An O atom (bonded to 2 Ga and 1 Zn; to 1 In and 2 Ga without the defect; 3.13 Å from the defect) at an O vacancy holding one H (charge -1; as H on metal; the missing O was bonded to 2 In and 1 Ga; nearest metals Ga at 1.8 Å, In at 2.2 Å, In at 2.2 Å, Ga at 3.4 Å and In at 3.5 Å) in amorphous oxide with a metal composition of In:Ga:Zn = 2:3:1 was studied in LAK on r2SCAN geometries (remark: such values missed their lab check; a learned potential made the glass; it may ionize in a larger cell; metals trap two of the electrons, and in HSE06 such forms are almost never as stable as charge +1; includes a lasting rearrangement of the glass), where its ¹⁷O QCC (C_Q) equals 5.25 MHz.

Within r2SCAN, cubic InP (F-43m) (in compression along [111], other stresses relaxed) is found to have a tensile modulus at low strain of 112 GPa.

Within HSE06-D3(BJ)//r2SCAN+rVV10, the reaction Zr(HCOO)3* + F* → Zr vacancy + ZrF(HCOO)3(g) at a top Zr atom (originally bonded to 6 F) on (100) surface of β-ZrF4 (1.54 nm² cell) (remark: not checked against measurements) is found to have an energy required for desorption of the etch product of 4.55 eV.

the reaction CH3NHC* → CH2NHC* + H* on Ir(111) was studied in r2SCAN+rVV10//rev-vdW-DF2 (remark: the same calculation in rev-vdW-DF2 missed its lab check), where its activation energy from the adsorbed reactant equals 0.98 eV.

The prismatic stacking fault (PSF) on the (11-20) plane of hexagonal CdS (P6_3mc) (with a shift of 1/2[1-101], repeated every 29 Å) was studied in r2SCAN (remark: not checked against measurements; a shift away from the gap comes only from the repetition), where its calculated narrowing of the energy gap E_g equals 0.041 eV, its ΔE_v relative to the perfect crystal equals 0.063 eV and its conduction band offset relative to the perfect crystal (positive upward) equals 0.023 eV.

Within r2SCAN-D4//ωB97X-D3(BJ), the gas-phase EI fragmentation pathway Fe(CO)3 + e⁻ → [Fe(CO)2]⁺ + CO + 2e⁻ (remark: not checked against measurements) is found to have a reaction threshold energy from thermochemistry at 0 K of 8.82 eV.

the gas-phase reaction Ge(NEt2)2 → Ge(NHEt)(NEt2) + C2H4 was studied in CCSD(T)//PBE0-D3(BJ) (remark: not checked against measurements), where its ΔH_rxn at 298 K equals 55.4 kJ/mol.

the reaction cyclo[CH2CH2CH2CH2CH2CH2]* → cyclo[CH2CH2CH2CH2CH2CH]* + H* on Mo(110) was studied in harmonic transition-state theory on rev-vdW-DF2 (remark: this method missed its lab check on barriers), where its decadic logarithm of the forward rate coefficient in s⁻¹ at 200 °C equals 6.6, its decadic logarithm of the forward rate coefficient in s⁻¹ at 300 °C equals 7.6, its decadic logarithm of the forward rate coefficient in s⁻¹ at 400 °C equals 8.4, its log10 of the reverse reaction rate per site in s⁻¹ at unit coverages and 300 °C equals 4.5 and its log₁₀ of the surface reaction probability per collision from the gas phase at 300 °C equals -2.0.

a 5-atom W cluster on TiN(111), with a full layer of NH in the places of the next N (lowest form found, unreacted with the surface) was studied in PBEsol (remark: the same calculation in r2SCAN+rVV10 missed its lab check; rests on an intact structure that is metastable against reacting with the surface; an idealized termination), where its E_b/n relative to isolated adatoms (positive = attractive) equals 0.78 eV, its formation energy per atom relative to the bulk metal equals 2.88 eV, its E_b/n relative to isolated gas-phase atoms (positive = bound) equals 6.27 eV and its ΔE of fission into supported clusters of size 3 and 2 equals 1.86 eV.

3.12 cat.% La + 3.12 cat.% Y co-doped tetragonal ZrO2 (P42/nmc) with compensating O vacancies on 1.56% of O sites (stress-free, one quasi-random Zr30LaYO63 cell) was studied in HSE06 on r2SCAN+rVV10 geometries (remark: the same calculation in r2SCAN+rVV10 missed its lab check), where its energy difference from the polar Pca2_1 phase, E − E(Pca2_1) equals 5.9 meV per formula unit.

Si segregant at the N-terminated Mo(110)/TiN(111) coincidence interface (one solute atom per 0.98 nm², matched at 14:13 surface cells, rotated by 0.8°, TiN strained by 0.2% and -2.7%) was studied in PBEsol (remark: the same calculation in r2SCAN missed its lab check; an idealized interface, with no sites tried inside the TiN; the fracture surfaces are metastable), where its Rice-Wang strengthening energy per solute atom (positive = strengthening, negative = embrittling), solute remaining on the TiN surface equals -1.79 eV.

The complex formed by P on the N site and the H interstitial in wurtzite GaN (P6_3mc) (charge 0, spin 1/2, about Cs symmetry, nucleus: P with 1 H at 1.69 Å and 4 Ga at 2.22 to 2.27 Å, part of the defect, 1.69 Å from the atom with the most spin) was studied in r2SCAN on HSE06 geometries (remark: this charge is never the stable one), where its N↑ − N↓ in the atom's Voronoi cell equals 0.150 electrons.

Within CCSD(T)//PBE0-D3(BJ), the gas-phase reaction YCp2(nPr) → YCp2 + nPr (remark: not checked against measurements; the program warned about an electronic state) is found to have a BDE at 298 K of 287.0 kJ/mol.

Within one-shot HSE06 on r2SCAN+rVV10 orbitals and geometries, a free-standing brookite TiO2 nanosheet with (100) faces and 6 cation layers (indexed on a 9.2 × 5.4 × 5.1 Å cell, at +2% biaxial strain, bare) (remark: not checked against measurements; the k-mesh can miss a band edge) is found to have an ionisation energy (mean of both faces) of 8.82 eV.

A Ga atom (bonded to 5 O; to 6 O without the defect; 2.11 Å from the defect) at an O vacancy (charge +2; the missing O was bonded to 1 In and 2 Ga; nearest metals Ga at 2.1 Å, In at 2.4 Å, Ga at 2.5 Å, Ga at 3.2 Å and Ga at 3.4 Å) in amorphous oxide with a metal composition of In:Ga:Zn = 1:2:1 was studied in HSE06 on r2SCAN geometries (remark: such values missed their lab check; a learned potential made the glass), where its quadrupole interaction constant C_Q of the ⁷¹Ga nucleus equals -23.4 MHz.

Within r2SCAN+rVV10, the reaction SiH4(g) + H* → SiH3* + H2(g) (exchange with a surface group; the molecule's Si atom gives one of its own H atoms to the leaving group, and takes the surface's) at a surface Si atom at a step's edge on H-covered Si(001)-2×1 with unrebonded SB steps (4.73 nm² cell) (remark: not checked against measurements) is found to have an energy of adsorption before reaction, with negative values for bound states of -0.18 eV, an E_rxn (separated products vs. separated reactants) of -0.01 eV, an energy of reaction from isolated reactants to adsorbed products, before any product desorbs of -0.04 eV and an energy of desorption of the gaseous product of 0.03 eV.

Within r2SCAN, In (I4/mmm) (body-centred tetragonal structure, in tension along [110], other stresses relaxed) (remark: in r2SCAN the structure is unstable, or nearly so, even before it's strained; past the peak, where the crystal may have given way) is found to have a bond length d of the most stretched In–In pair at a tensile strain of 2.8% of 3.276 Å.

*CH3CCHC → *CH2CCHC + *H on theta-CuAl2(001) (Al-terminated) was studied in rev-vdW-DF2 (remark: this method missed its lab check; the surface itself rearranges), where its activation energy from the adsorbed reactant equals 1.01 eV.

The I_1 stacking fault on (0001) in hexagonal AlN (P6_3mc) (under 2% compressive biaxial strain in the plane, repeated every 48 Å) was studied in r2SCAN (remark: not checked against measurements), where its calculated narrowing of the energy gap E_g equals 0.251 eV, its ΔE_v relative to the perfect crystal equals 0.061 eV and its conduction band offset relative to the perfect crystal (positive upward) equals -0.190 eV.

Within r2SCAN, a Ga atom (bonded to 4 O at 1.83 to 1.91 Å) in amorphous oxide with a metal composition of In:Ga:Zn = 2:1:1 (defect-free, quenched sample 6) (remark: such values missed their lab check; a learned potential made the glass) is found to have a quadrupole interaction constant C_Q of the ⁷¹Ga nucleus of -15.4 MHz and a quadrupolar asymmetry parameter η_Q of 0.84.

Within r2SCAN, the complex formed by C on the Si site and S on the O site in quartz (SiO2) (P3_221) (charge +1, C1 symmetry, local vibrational mode: the 2nd highest of 2) (remark: its lab check passed, but had no case like this) is found to have a change in harmonic wavenumber when the defect's carbon-12 atom is replaced by carbon-13 of -38.4 cm-1.

Within r2SCAN+rVV10 with HSE06 band edges, S on the Sb site in B3 AlSb (in the growth that favours it most, with chemical potentials relative to the elements of -2.1 eV for S and -0.48 eV for Sb) (remark: not converged with the cell's size; not checked against measurements) is found to have a formation energy E_f of the defect with charge -1 for a Fermi level at the top of the valence band of 3.68 eV.

An O atom (neighbours Ga at 1.80 Å (which has 4 O), In at 2.13 Å (6 O), In at 2.23 Å (5 O), Zn at 2.36 Å (4 O); 2.6 Å from the defect) at an O vacancy holding two H (charge 0; as two H on metals; the missing O was bonded to 2 In and 1 Zn; nearest metals In at 2.0 Å, Zn at 2.3 Å, In at 2.4 Å, Ga at 2.8 Å and Ga at 3.4 Å) in amorphous oxide with a metal composition of In:Ga:Zn = 3:2:1 was studied in r2SCAN ΔSCF (remark: not checked against measurements; a learned potential made the glass), where its oxygen 1s core-level binding energy minus its mean value in the film without defects equals 0.06 eV.

Within RPBE + transition-state theory with r2SCAN vibrations, PtAl2 (Fm-3m) (0.2 at.% excess Al) (remark: the same calculation in r2SCAN missed its lab check on diffusion in compounds; a lower path may exist) is found to have a diffusion activation energy Q of Pt for net transport, not tracer diffusion, at 300 °C of 2.91 eV, a log10 D_Pt (cm²/s) at 100 °C, net transport, not tracer of -43.7, a log10 D_Pt (cm²/s) at 300 °C, net transport, not tracer of -29.8 and a log10 D_Pt (cm²/s) at 400 °C, net transport, not tracer of -26.0.

Zn on the Si site in sinoite (Si2N2O) (charge -1, spin 1/2, about C1 symmetry, nucleus: O with 2 Si at 1.62 to 1.63 Å, 2.71 Å from the atom with the most spin) was studied in r2SCAN on HSE06 geometries, where its ¹⁷O C_Q equals -5.14 MHz and its N↑ − N↓ in the atom's Voronoi cell equals 0.024 electrons.

the dissociation of GeCl2Br2 into GeClBr2 and Cl in the gas phase was studied in PBE0-D3(BJ)//ωB97X-D3(BJ) (remark: not checked against measurements), where its bond dissociation energy (BDE) at 0 K equals 3.62 eV.

Within optB88-vdW//rev-vdW-DF2, Rh(CH2CHCHCH2)_ads → Rh_ads + CH2CHCHCH2_ads on rhodium (211) (remark: this method puts whole depositions too far uphill) is found to have a surface reaction energy ΔE, each adsorbate in its own cell of -0.07 eV.

F-terminated rutile SnO2(110) (terminal fluorine 4.7 nm⁻², bridging fluorine 4.7 nm⁻²) with HF then adsorbed at a coverage of 0.8 nm⁻² (1.29 nm² cell) was studied in HSE06//r2SCAN+rVV10 (remark: sensitive to the slab's thickness), where its ΔE_vac vs. the unmodified surface (referenced to the potential deep in the slab) equals 0.00 eV.

an O vacancy near the interface of HfO2/SiO2 on the (110) surface of Si (4.8 Å into the amorphous HfO2 from interface 2, the first interface of SiO2 with HfO2, at a site bonded to 3 Hf) was studied in HSE06 (remark: one site in one model; not converged with the cell's size; a lower structure may be missing; this method missed its lab check), where its (+2/+1) charge transition level above the Si VBM equals 0.93 eV, its energy from the +2/+1 defect level up to the conduction band minimum of silicon equals 0.20 eV, its E_t − E_v (+2/+1), a-SiO2 equals 4.64 eV, its conduction band minimum of amorphous SiO2 minus the (+2/+1) charge transition level equals 2.83 eV, its E_t − E_v (+2/+1), a-HfO2 equals 3.64 eV and its conduction band minimum of amorphous HfO2 minus the (+2/+1) charge transition level equals 1.92 eV.

Within r2SCAN+rVV10, a C atom (bonded to H, O and 2 C; C-O 1.41 Å, C-C 1.52 Å) of intact adsorbed Ti(OiPr)4 on hydroxylated α-Al2O3(0001) (15.3 bridging OH/nm²) (coverage 0.73 per nm²) is found to have a C-H bond distance of 1.10 Å and a vertical distance above the highest heavy atom of the adsorbate-free surface of 5.8 Å.

Within optB88-vdW//r2SCAN+rVV10, the reaction N-H* + RuO4 → N-RuO3(OH)* on β-Si3N4(0001) (surface groups per nm²: 6.0 Si-H, 6.0 NH) (1.50 nm² cell) (remark: not checked against measurements) is found to have an energy change of reaction from isolated reactants to adsorbed products of 0.76 eV.

A free-standing [110] NW (diameter 0.63 nm) of cubic Nb (Im-3m) (8 atoms per repeat) was studied in r2SCAN, where its proportion of bulk bonds up to 3.45 Å long missing from the unrelaxed as-cut structure equals 46 % and its proportion of under-coordinated atoms in the unrelaxed, as-cut geometry equals 100 %.